DFT-PBEsol gives hexagonal cobalt (Co) (space group P63/mmc) (fully relaxed (11-22)[11-2-3] shear deformation) a separation of the neighboring cobalt atoms pulled apart most when sheared to 11.2% strain of 2.638 Å, a separation of the neighboring cobalt atoms pulled apart most when sheared to 12.2% strain of 2.661 Å and a separation of the neighboring cobalt atoms pulled apart most when sheared to 14% strain of 2.702 Å.